As1 In3 Sb2 (P3m1, trigonal), neutral vacant Sb site (VSb) (site 4 of 4), 36-atom host supercell, chemical potentials taken from the elemental phases by DFT (PBEsol) (remark: doubtful) -> E_form 2.02 eV
Co3 Fe2 Ge1 (P-3m1, trigonal), neutral antisite Co on the Fe sublattice (CoFe), cell size N_atoms = 36 by DFT (r2SCAN) -> net spin magnetisation per cell 62.98 μB, maximum local spin moment 3.129 μB
Ag2 Al2 S1 Te3 (C2, monoclinic), Br atom occupying a S lattice site (BrS), 1 out of 4 by MS0 (remark: doubtful: it includes the strain energy of another functional's geometry) -> substitutional energy 1.99 eV
La3Ir (Pnma), (100) surface, 11.0 Å film by DFT (PBEsol) -> electron work function 3.02 eV
Ag2 F8 Sb1 (C2/m, monoclinic) by DFT (r2SCAN) -> electronic DOS in a window of about ±0.4 eV centered on the Fermi energy 0.234 states/eV per atom
MgSn3O4 (I4mm), sheet, 1 layer by DFT (r2SCAN) (remark: doubtful: differences from other cells or methods may come from unequal k-meshes, smearings or other settings) -> conduction-band effective mass 0.43 m_0
Au4 Bi1 Pd4, film with its surfaces parallel to the (100) planes, ca. 9 Å thick, in the ordered crystal's own setting by EV93 -> electron work function 4.06 eV
Mg1 P1 Sn1(100) surface (P4/nmm, tetragonal), 17.5 Å thick by DFT (LDA) -> electron work function 4.08 eV
Fe4 Ni5 Pt4 (I4/m, tetragonal) by DFT (r2SCAN) -> electronic DOS in a window of about ±0.4 eV centered on the Fermi energy 0.598 states/eV per atom, spin polarization near the Fermi level -54.66 %, maximum local spin moment 3.304 μB
Co1 Pt4 Zn1 (P4/mmm, tetragonal) by DFT (PBEsol) (remark: without LO-TO splitting) -> highest optical phonon frequency at Γ 250 cm-1
Mg2 S4 Se1 Zn3 (Cm, monoclinic) by MACE-MPA-0 (machine-learned potential) -> lowest ω_opt(Γ) (< 0 if imaginary) 58.53 cm-1
Br6 K1 V2 (P-31m, trigonal) by DFT (r2SCAN) -> density 3.640 g/cm3, mean nearest-neighbour distance 2.666 Å, cell parameter a 6.734 Å, lattice constant c 7.207 Å, mean nearest-neighbour (NN) distance of bromine for a coordination number of 2 2.589 Å